## diamond (C), substitutional Mg impurity next to a substitutional Si impurity, charge -1, spin 1/2, about Cs symmetry, nucleus: C with 4 C at 1.49 to 1.58 Å, 2.2 Å from the atom with the most spin, mean of 2 alike
hybrid DFT (HSE06) results
A(¹³C) principal value (smallest in magnitude): 36.4 MHz
intermediate-magnitude principal value of the ¹³C hyperfine tensor: 36.6 MHz
largest-magnitude principal component of the carbon-13 HFC tensor: 41.3 MHz
core-polarization correction to the ¹³C Fermi-contact hyperfine coupling: -0.11 MHz

## 4H-SiC (P63mc), Cl on C's site next to P on C's site, 4H polytype, charge -1, spin 1/2, on the hexagonal site of C and the quasi-cubic site of C, about C1 symmetry, nucleus: C with 4 Si at 1.87 to 1.89 Å, 4.42 Å from the atom with the most spin
hybrid DFT (HSE06) results
remark: probably depends on the cell's size
A(¹³C) principal value (smallest in magnitude): 20.4 MHz
intermediate-magnitude principal value of the ¹³C hyperfine tensor: 20.6 MHz
largest-magnitude principal component of the carbon-13 HFC tensor: 24.7 MHz
core-polarization correction to the ¹³C Fermi-contact hyperfine coupling: -0.95 MHz

## beta-Ga2O3, C replacing O next to Li replacing Ga, charge +1, spin 1/2, on the Ga site with 6 O at a mean 2.00 Å and the O site with 4 Ga at a mean 2.01 Å, about Cs symmetry, nucleus: C with 2 O at 1.39 Å, 1 Ga at 2.01 Å and 1 Li at 2.11 Å, part of the defect and with the most spin
hybrid DFT (HSE06) results
remark: this charge is never the stable one
A(¹³C) principal value (smallest in magnitude): 83.2 MHz
intermediate-magnitude principal value of the ¹³C hyperfine tensor: 84.0 MHz
largest-magnitude principal component of the carbon-13 HFC tensor: 291 MHz
core-polarization correction to the ¹³C Fermi-contact hyperfine coupling: -79.0 MHz